First-principles data

According to DFT (r2SCAN), Al20 Ca1 V2 (Fd-3m) has a volume of 16.3 Å³/atom.
According to r²SCAN+U, Ca1 Mg14 Mn1 O16 (P4/mmm) has a volume of 9.7 Å³/atom.
According to DFT (r2SCAN), Ir5 Ta1 Zr6 (Cmmm) has a volume of 18.0 Å³/atom.
At the r²SCAN+rVV10 level, C20H36BrCuN4 (I-4m2) shows a volume of 10.1 Å³/atom.